Simulation summary

O8 P2 Sr1 Zr1 in P3̄m1 was studied in HSE, where its mean atomic volume equals 14.1 Å³/atom.
Within HSE, Au1 Mn3 N1 in P4̄m2 is found to have a maximum site-projected spin moment of 3.889 Bohr magnetons.
Within Stillinger-Weber (force field), Hg3 Se3 Te1 Zn1 in Pm is found to have a Hill shear modulus of 20.27 GPa, a Hill-averaged Young's modulus of 53.97 GPa, a VRH Poisson's ratio of 0.331, a polycrystalline P-wave velocity of 3.249 km/s, an aggregate shear-wave velocity V_S of 1.632 km/s and a Debye temperature derived from elastic moduli of 179.2 K.
Ag4 In3 Ni1 in P2/m (+1% biaxial strain in the (100) plane) was studied in r²SCAN, where its electronic DOS in a window of about ±0.2 eV centered on the Fermi energy equals 0.320 states/eV per atom.
Within r²SCAN, Ru3Ge4 in C2/m (on the lattice of Ni3Ge4) is found to have a mean distance to the closest neighbouring atom of 2.360 angstrom and an average Ru-site bond length (first coordination sphere) of 2.488 angstrom.
Fe1 O6 Sr2 Zn1 in Fm3̄m (at 3 GPa) was studied in DFT-LDA, where its electronic DOS in a window of about ±0.2 eV centered on the Fermi energy equals 0.479 states/eV per atom, its spin polarization near the Fermi level equals -69.54 % and its maximum site-projected spin moment equals 2.145 Bohr magnetons.
Co2 Ir1 Pd2 in P4/n was studied in MACE-MPA-0 (machine-learned potential), where its bulk modulus equals 201 GPa.
Nb1 Ti1 V4 in F4̄3m was studied in r²SCAN, where its electronic DOS in a window of about ±0.2 eV centered on the Fermi energy equals 1.947 states/eV per atom.